Calculated properties

Y2O3 in R-3c, +1.5% biaxial strain in the (0001) plane by RPBE (remark: doubtful) -> hole effective mass (harmonic mean over directions) 2.442 mₑ
Sr4ZrTi3O12 in Pmmm, no. 47, P = 2 GPa by DFT-PBEsol -> calculated direct band gap 2.135 eV
NbCoPtSi3 in Pmc21, no. 26 by DFT-PBE -> net spin moment 0.00 μB/atom
rock-salt lanthanum monoarsenide by DFT-PBE -> length of lattice vector a 6.192 Å, crystallographic density Dx 5.981 g/cm3, nearest-neighbor distance averaged over all atoms 3.096 Å, smallest first-neighbour distance of arsenic 3.096 Å, maximum first-shell As–neighbour separation r_max 3.096 Å [lab value: a = 6.14 Å (rock salt)]